Q: What does PBEsol+U give for a neutral Tl vacancy (site 3 of 3) in Tl3TiOF5 (space group P1) (30-atom cell)?
A: The cell spin magnetic moment is 1.001 μB and the largest local magnetic moment (spin contribution) is 0.319 μB.

Task: estimate the r²SCAN result for Ru incorporated on the Ti sublattice in anatase titanium dioxide (space group I4_1/amd) (on 1 of 10 sublattice sites).
Answer: cell spin magnetic moment 2 μB and largest local magnetic moment (spin contribution) 1.140 μB